r2SCAN+rVV10 predicts that Sm3Hg8 (R-3m) (remark: 4f moments left out) has a net spin moment of 0.00 Bohr magnetons per atom.

DFT-r2SCAN predicts that monoclinic Cd2ScSbO6 (P21/c) has a net spin moment of 0.00 Bohr magnetons per atom.

DFT-r2SCAN predicts that cubic Zr-W compound ZrW7 (Im-3m) has a net spin moment of 0.00 Bohr magnetons per atom.

r2SCAN+U gives triclinic NiAlW2O8 (nickel aluminum tungsten oxide) (P1) a net spin moment of 0.00 Bohr magnetons per atom.

HSE06+D3 predicts that skippenite (Bi2TeSe2) has a net spin moment of 0.00 Bohr magnetons per atom.

DFT-r2SCAN predicts that cubic La3Se4 (lanthanum selenide) (I-43d) has a net spin moment of 0.00 Bohr magnetons per atom.

r2SCAN+U+rVV10 gives tetragonal TiGe2O6 (P42/mnm) a net spin moment of 0.00 Bohr magnetons per atom.

DFT-r2SCAN predicts that tetragonal Ba4OF6 (P42/nmc) has a net spin moment of 0.00 Bohr magnetons per atom.

DFT-r2SCAN gives rhombohedral LiAsO3 (R3c) a net spin moment of 0.00 Bohr magnetons per atom.

DFT-r2SCAN gives trigonal HgCrTeO6 (P312) a net spin moment of 0.22 Bohr magnetons per atom.

DFT-r2SCAN predicts that Nd3AlGe3 (Cmcm) (remark: 4f moments left out) has a net spin moment of 0.00 Bohr magnetons per atom.

DFT-r2SCAN predicts that tetragonal ScZr4N4 (scandium zirconium nitride) (I4/m) has a net spin moment of 0.00 Bohr magnetons per atom.

DFT-PBEsol gives tetragonal TbScGe (terbium scandium germanide) (I4/mmm) (remark: 4f moments left out; the magnetic order is undecided) a net spin moment of 0.14 Bohr magnetons per atom.

DFT-r2SCAN gives hexagonal Hf4ZnC2N (P63/mmc) a net spin moment of 0.00 Bohr magnetons per atom.

DFT-r2SCAN predicts that tetragonal LaRh2Ge2 (lanthanum rhodium germanide) (I4/mmm) has a net spin moment of 0.00 Bohr magnetons per atom.

r2SCAN+U gives monoclinic TlCrAsO6 (C2) (remark: the magnetic order is undecided) a net spin moment of 0.22 Bohr magnetons per atom.

r2SCAN+U predicts that rhombohedral Mo2O3 (molybdenum oxide) (R-3c) has a net spin moment of 0.00 Bohr magnetons per atom.

DFT-r2SCAN gives monoclinic SrCoF5 (strontium cobalt fluoride) (P21/c) a net spin moment of 0.00 Bohr magnetons per atom.

r2SCAN+U gives trigonal Mg2Ni2Ta2O9 (magnesium nickel tantalum oxide) (P-3c1) a net spin moment of 0.00 Bohr magnetons per atom.

r2SCAN+rVV10 gives cubic SnH6S2Cl6 (P213) a net spin moment of 0.00 Bohr magnetons per atom.

DFT-r2SCAN gives tetragonal ordered Sr0.5Ca0.5O (P4/mmm) a net spin moment of 0.00 Bohr magnetons per atom.

DFT-r2SCAN predicts that orthorhombic Fe2Co5Ge (iron cobalt germanide) (Pbam) has a net spin moment of 1.72 Bohr magnetons per atom.

DFT-r2SCAN gives HfNbInC (P63mc) a net spin moment of 0.00 Bohr magnetons per atom.

r2SCAN+rVV10 predicts that Ca2AsBr (R-3m) has a net spin moment of 0.00 Bohr magnetons per atom.

DFT-r2SCAN gives GdMoO4Br (P-1) (remark: the magnetic order is undecided) a net spin moment of 0.00 Bohr magnetons per atom.

DFT-r2SCAN predicts that cubic Ti-Fe-Ni compound TiFeNi6 (Fm-3m) has a net spin moment of 0.68 Bohr magnetons per atom.

DFT-r2SCAN predicts that rhombohedral Sc-Ni-Ga compound Sc4Ni3Ga (R-3m) has a net spin moment of 0.00 Bohr magnetons per atom.

DFT-r2SCAN gives orthorhombic K2Zn3SiAs4 (Ibam) a net spin moment of 0.00 Bohr magnetons per atom.

r2SCAN+U gives orthorhombic DyCrO3 (remark: 4f moments left out) a net spin moment of 0.00 Bohr magnetons per atom.

DFT-r2SCAN predicts that SrFe4Sb12 (Im-3) has a net spin moment of 0.00 Bohr magnetons per atom.

DFT-r2SCAN predicts that orthorhombic Ca-Ni-In compound CaNiIn3 (Pnma) has a net spin moment of 0.00 Bohr magnetons per atom.

DFT-r2SCAN gives monoclinic CoRhS4 (cobalt rhodium sulfide) (P21/c) a net spin moment of 0.33 Bohr magnetons per atom.